bcc SF6 (space group Im-3m) / HSE / calculated band-gap energy: 9.1 eV